Simulation summary

ordered GaTe$_{0.25}$Se$_{0.25}$S$_{0.5}$, nanosheet | MS1 (remark: doubtful) | conduction band minimum below the vacuum level: 3.60 eV
Cs2BeO2 (space group C2/m), (010) surface, 11.7 Å film | DFT (LDA) | conduction band minimum below the vacuum level: 1.34 eV
GeTe, nanosheet | DFT (LDA) | conduction band minimum below the vacuum level: 3.80 eV
orthorhombic Li$_2$SrAsH(100) (space group Cmcm, #63), 4.2 Å film | r²SCAN+SOC | conduction band minimum below the vacuum level: 1.81 eV
rhombohedral CaHgO$_2$(11$\bar{2}$0) (space group R$\bar{3}$m, #166), 3.6 Å film | DFT-PBEsol | conduction band minimum below the vacuum level: 2.58 eV
Ga2Al5N7 (space group C2/m), (100) surface, 9.1 Å film | DFT-r2SCAN (remark: doubtful: the cells may differ in a second way, such as a distortion that only some of them made, so their differences needn't come from the stated change) | conduction band minimum below the vacuum level: 2.64 eV
ordered MoS$_{0.5}$Se$_{0.5}$Te, neutral missing Te atom ($\mathrm{v_{Te}}$) (site 2 of 2) in a sheet, 36-atom cell | DFT-r2SCAN (remark: doubtful) | conduction band minimum below the vacuum level: 4.38 eV
SiSe (space group Cmc21), sheet, 3 layers | HSE06+D3 (remark: doubtful) | conduction band minimum below the vacuum level: 4.16 eV
YPdAs (space group P63mc), (11-20) surface, 4.3 Å film | DFT-HSE06 (remark: doubtful: this k-mesh is coarse for a metal) | conduction band minimum below the vacuum level: 3.37 eV
orthorhombic InAl$_2$NP$_2$(100) (space group Imm2, #44), 9.4 Å film | DFT (LDA) | conduction band minimum below the vacuum level: 4.40 eV
monoclinic InGaSe$_3$ (space group P2$_1$/m, #11), nanosheet, 2 layers | rVV10 | conduction band minimum below the vacuum level: 4.93 eV
rhombohedral PtSe$_2$ (space group R$\bar{3}$m, #166), nanosheet, 3 layers | optB88-vdW | conduction band minimum below the vacuum level: 4.75 eV
orthorhombic MoSTe (space group Imm2, #44), nanosheet, 2 layers | DFT (LDA) | conduction band minimum below the vacuum level: 4.26 eV
monoclinic ScInZnSe$_3$(010) (space group P2$_1$/m, #11), 5.8 Å film | DFT-HSE06 | conduction band minimum below the vacuum level: 3.29 eV
rhombohedral Na$_2$ZrCl$_6$ (space group R$\bar{3}$, #148), nanosheet, 2 layers | HSEsol | conduction band minimum below the vacuum level: 4.00 eV
CaV3O8 (space group C2/m), (110) surface, 14.0 Å film | r²SCAN+rVV10 | conduction band minimum below the vacuum level: 4.76 eV